First-principles data

MACE-MPA-0 (machine-learned potential) run on tetragonal Nb2Hf2N3 in I4/mmm (remark: without LO-TO splitting) finished: ω_max(Γ) = 513 cm^-1
DFT-r2SCAN run on monoclinic RbBr2 in C2/m (remark: without LO-TO splitting) finished: ω_max(Γ) = 223 cm^-1